DFT results

a-InGaZnO4 model prepared by cooling at 270 K/ps, O atom (neighbours Zn at 1.89 Å (which has 4 O), Zn at 1.95 Å (5 O), In at 2.02 Å (5 O); 3.09 Å from the defect) at an O vacancy (charge +2; the missing O was bonded to 1 In, 1 Ga and 2 Zn; nearest metals In at 2.4 Å, Zn at 2.4 Å, Ga at 2.6 Å, Zn at 3.0 Å and Zn at 3.2 Å), 1 eV broadening, energy scale calibrated to ZnO's measured peak
functional: LAK with a full core hole on r2SCAN geometries
remark: not checked against measurements; a learned potential made the glass
O K-edge XAS peak cross-section (1st of 3 peaks): 0.76 Mb
O K-edge XANES peak height (absolute cross section, 2nd of 3 peaks): 0.59 Mb
O K-edge XANES intensity at the top of peak 3 of 3 (as a cross section): 0.66 Mb